Simulation summary

La2I3 in C2/m; HSE06 hybrid DFT; bandgap calculated with the HSE06 hybrid functional 0.50 eV
dimanganese silicate in I-42d; HSE06 hybrid DFT; bandgap calculated with the HSE06 hybrid functional 3.92 eV
RbFe3O6 in P63/m; HSE06 hybrid DFT; bandgap calculated with the HSE06 hybrid functional 2.15 eV
Fe7O12 in R-3; HSE06 hybrid DFT; bandgap calculated with the HSE06 hybrid functional 0.00 eV
TlMnO3 in P-1; HSE06 hybrid DFT; bandgap calculated with the HSE06 hybrid functional 0.66 eV
K2RuOsO6 in Fm-3m; HSE06 hybrid DFT; bandgap calculated with the HSE06 hybrid functional 0.50 eV
RbRuBrF5 in P21/m; HSE06 hybrid DFT; bandgap calculated with the HSE06 hybrid functional 1.16 eV
NiAsO4 in P3121; HSE06 hybrid DFT; bandgap calculated with the HSE06 hybrid functional 2.81 eV
Sr2CrOsO6 in P4/mcc; HSE06 hybrid DFT; bandgap calculated with the HSE06 hybrid functional 2.05 eV
Li11Ni5O16 in Cm; HSE06 hybrid DFT; bandgap calculated with the HSE06 hybrid functional 2.28 eV
Fe5Ti3O12 in P1; HSE06 hybrid DFT; bandgap calculated with the HSE06 hybrid functional 1.56 eV
K2RhO2 in Immm; HSE06 hybrid DFT; bandgap calculated with the HSE06 hybrid functional 1.66 eV
Na3Ni2CoO6 in C2/m; HSE06 hybrid DFT; bandgap calculated with the HSE06 hybrid functional 1.76 eV
EuZr(BO3)2 in R-3c; HSE06 hybrid DFT; bandgap calculated with the HSE06 hybrid functional 2.78 eV
AgWF8 in P63mc; HSE06 hybrid DFT; bandgap calculated with the HSE06 hybrid functional 2.64 eV
EuBrCl in Pnma; HSE06 hybrid DFT; bandgap calculated with the HSE06 hybrid functional 3.25 eV
Mn2Th4As3N4 in I4/mmm; HSE06 hybrid DFT; bandgap calculated with the HSE06 hybrid functional 0.00 eV
Cs4Ni3IrO8 in Amm2; HSE06 hybrid DFT; bandgap calculated with the HSE06 hybrid functional 1.13 eV
VS in P63/mmc; HSE06 hybrid DFT; bandgap calculated with the HSE06 hybrid functional 2.67 eV
vanadium(III) iodide in P63/mcm; HSE06 hybrid DFT; bandgap calculated with the HSE06 hybrid functional 1.06 eV; vs lab value: VI3 (phase not stated): band gap 0.6 eV (bulk)
sodium hexafluorocobaltate in P21/c; HSE06 hybrid DFT; bandgap calculated with the HSE06 hybrid functional 4.15 eV
SrLaCoFeO6 in R3; HSE06 hybrid DFT; bandgap calculated with the HSE06 hybrid functional 0.91 eV
Mn5Fe2S8 in P-42m; HSE06 hybrid DFT; bandgap calculated with the HSE06 hybrid functional 1.28 eV
V5F17 in C2/m; HSE06 hybrid DFT; bandgap calculated with the HSE06 hybrid functional 2.52 eV